{"compound": "AuLa5S4", "space_group": "C2/m", "method": "r2SCAN+rVV10", "wavelength of the dip in reflectivity [nm]": 480, "reflectivity at the bottom of the spectral dip [%]": 14}
{"compound": "Ga2RuTh", "space_group": "P21/m", "method": "r2SCAN", "real part of the dielectric function at 633 nm": 9.2, "imaginary dielectric function ε_2(633 nm)": 26}
{"compound": "TaRuAgO6", "space_group": "P312", "method": "r2SCAN", "logarithmic volume derivative of the magnetic moment": -0.07, "bulk modulus B [GPa]": 93.1}
{"compound": "C16H14O2S", "space_group": "P-1", "method": "r2SCAN+rVV10", "V/N [Å3/atom]": 10}
{"compound": "NaPuO5P", "space_group": "C2/c", "method": "r2SCAN", "local magnetic moment on Pu [Bohr magnetons]": 3.47}
{"compound": "Ga2Ta4CN", "space_group": "P-3m1", "method": "r2SCAN", "resistivity–mean free path product along the worst axis [×10⁻¹⁶ Ω m²]": 67.9}
{"compound": "Pd3Sc2Ca", "space_group": "P4/mmm", "method": "r2SCAN", "Drude plasma frequency [eV]": 5.58, "square root of the mean-square Fermi velocity [×10⁵ m/s]": 6.38, "resistivity–mean free path product (ρλ) [×10⁻¹⁶ Ω m²]": 10.7, "minimum plasma frequency [eV]": 5.35, "Drude plasma energy (maximum over directions) [eV]": 5.70, "best-axis ρλ [×10⁻¹⁶ Ω m²]": 10.5}
{"compound": "Mg2Ba2P3", "space_group": "C2/m", "method": "r2SCAN+rVV10", "mean Bader atomic volume of barium [Å3]": 27.4, "mean Bader atomic volume of magnesium [Å3]": 6.9, "mean Bader atomic volume of phosphorus [Å3]": 38.7}
{"compound": "TaTiTe4", "space_group": "C2/m", "method": "r2SCAN+rVV10", "calculated fundamental gap including spin–orbit effects [eV]": 0.00}
{"compound": "C16H13BrO", "space_group": "P-1", "method": "r2SCAN+rVV10", "effective electron mass at 20° to the b* axis [m0]": 4.3, "electron effective mass along a direction 19° from [100] [m0]": 16}
{"compound": "SnCo2LaN", "space_group": "Cmcm", "method": "r2SCAN", "nearest-neighbour Co–N distance [angstrom]": 1.76, "nearest-neighbour Co–Sn distance [angstrom]": 2.60, "nearest-neighbour La–N distance [angstrom]": 2.74}
{"compound": "Bi2La6PTe3", "space_group": "C2/m", "method": "r2SCAN+rVV10", "mean Bader charge on lanthanum atoms [e]": 1.55, "mean Bader charge on bismuth atoms [e]": -1.60, "mean Bader charge on phosphorus atoms [e]": -1.95, "mean Bader charge on tellurium atoms [e]": -1.38}